Computed values

* amorphous In-Ga-O with In:Ga = 1:2, O atom (bonded to 2 In and 2 Ga at 1.94 to 2.21 Å), defect-free quenched configuration #1: LAK on r²SCAN geometries (remark: such values missed their lab check; a learned potential made the glass) C_Q (e²qQ/h) of ¹⁷O 1.73 MHz
* InGaZnO$_{4}$ (amorphous, quench rate = 270 K/ps), O atom (bonded to 2 In and 1 Ga; 2.39 Å from the defect) at an O vacancy (charge 0; the missing O was bonded to 3 In and 1 Ga; nearest metals In at 1.5 Å, In at 2.1 Å, In at 2.4 Å, Ga at 2.8 Å and In at 3.7 Å): LAK on r²SCAN geometries (remark: such values missed their lab check; a learned potential made the glass) C_Q (e²qQ/h) of ¹⁷O 3.64 MHz
* amorphous phase of In-Ga-Zn-O with 2:1:3 cation stoichiometry, O atom (neighbours Zn at 1.94 Å (which has 4 O), In at 2.04 Å (5 O), In at 2.05 Å (5 O); 3.08 Å from the defect) at an O vacancy (charge 0; the missing O was bonded to 2 In and 1 Zn; nearest metals Zn at 1.7 Å, In at 1.9 Å, In at 2.1 Å, In at 3.3 Å and Zn at 3.5 Å): r2SCAN (remark: such values missed their lab check; a learned potential made the glass; it may ionize in a larger cell) C_Q (e²qQ/h) of ¹⁷O 5.34 MHz, electric-field-gradient (EFG) asymmetry η 0.42
* amorphous In-Ga-O with In:Ga = 2:1, O atom (bonded to 2 In and 1 Ga; 3.06 Å from the defect) at an O vacancy holding one H (charge +1; as H on metal; the missing O was bonded to 2 In and 1 Ga; nearest metals In at 1.9 Å, In at 2.1 Å, Ga at 2.6 Å, Ga at 3.1 Å and Ga at 3.3 Å): HSE06 on r²SCAN geometries (remark: such values missed their lab check; a learned potential made the glass) C_Q (e²qQ/h) of ¹⁷O 6.42 MHz
* amorphous In-Ga-O with In:Ga = 1:1, O atom (bonded to 3 In and 1 Ga; 2.70 Å from the defect) at an O vacancy (charge 0; the missing O was bonded to 3 In and 1 Ga; nearest metals Ga at 1.7 Å, In at 2.0 Å, In at 2.5 Å, In at 2.7 Å and In at 3.2 Å): LAK on r²SCAN geometries (remark: such values missed their lab check; a learned potential made the glass; it may ionize in a larger cell; the sign means little, as η is near 1) C_Q (e²qQ/h) of ¹⁷O 1.80 MHz
* amorphous Ga-Zn-O with Ga:Zn = 2:1, O atom (of a hydroxyl; neighbours Ga at 1.89 Å (which has 4 O), Ga at 1.89 Å (4 O); H at 1.048 Å; 1.05 Å from the defect) at interstitial H (charge +1; as a hydroxyl; nearest metals Ga at 2.2 Å, Ga at 2.3 Å, Ga at 2.6 Å, Ga at 2.8 Å and Ga at 3.4 Å): r2SCAN (remark: such values missed their lab check; a learned potential made the glass) C_Q (e²qQ/h) of ¹⁷O 6.38 MHz, electric-field-gradient (EFG) asymmetry η 0.21
* amorphous phase of In-Ga-Zn-O with 1:1:2 cation stoichiometry, O atom (neighbours Zn at 1.83 Å (which has 3 O), Ga at 1.85 Å (4 O), Zn at 1.95 Å (5 O); 3.5 Å from the defect) at an O vacancy holding one H (charge +1; as H on metal; the missing O was bonded to 1 Ga and 2 Zn; nearest metals Ga at 1.8 Å, Zn at 2.0 Å, Zn at 2.5 Å, Zn at 3.5 Å and Zn at 3.7 Å): r2SCAN (remark: such values missed their lab check; a learned potential made the glass) C_Q (e²qQ/h) of ¹⁷O 4.58 MHz, electric-field-gradient (EFG) asymmetry η 0.58
* amorphous In-Ga-Zn oxide (In:Ga:Zn = 2:2:1), O atom (bonded to 3 In at 2.02 to 2.15 Å), defect-free, quenched sample 8: r2SCAN (remark: such values missed their lab check; a learned potential made the glass) C_Q (e²qQ/h) of ¹⁷O 7.11 MHz, electric-field-gradient (EFG) asymmetry η 0.32